## CoNi2InSb (P-6m2)
SCAN+rVV10 results
density of states within about 0.2 eV of the Fermi level: 0.860 states/eV per atom

## Ta2WN3 (P-6m2), (11-20) surface, 5.8 Å film
r²SCAN results
surface energy: 2.73 J/m²

## In6AlP6Sb (R3m), neutral P vacancy (site 4 of 6), 42-atom cell, from the pure elements
SevenNet-l3i5 (machine-learned potential) results
formation energy: 2.49 eV

## Mn2Fe2Co3 (Imm2)
MEAM (force field) results
lowest optical phonon at the zone centre (negative if imaginary): 71.77 cm⁻¹